Relaxed structures from a DFT study of the gas-phase protolysis SiF3NH2 + NH3 → SiF2(NH2)2 + HF

They can include metastable forms and fragments. Learned potentials proposed many of the starting structures.

The products' complex (3 F, 5 H, 2 N and 1 Si atoms, singlet), relaxed in ωB97X-D3(BJ):
11
pbc="F F F"
N 1.071 -0.924 0.59
H 1.167 -0.321 1.395
H 1.713 -1.699 0.581
Si 0.29 -0.376 -0.787
F 0.065 -1.626 -1.747
F 1.053 0.697 -1.681
F -0.143 1.606 1.847
N -1.163 0.432 -0.325
H -1.56 1.069 -1.005
H -1.895 -0.146 0.07
H -0.598 1.289 1.061
